Computed values

Calculations on monoclinic CuFe$_2$O$_{14}$P$_4$ [P2$_1$/c, No. 14] with r2SCAN+U yield a mean electron effective mass of 19.00 electron masses. Calculations on triclinic C$_{10}$H$_8$FNO$_2$S [P$\bar{1}$, No. 2] with r2SCAN+rVV10 yield a mean electron effective mass of 6.80 electron masses.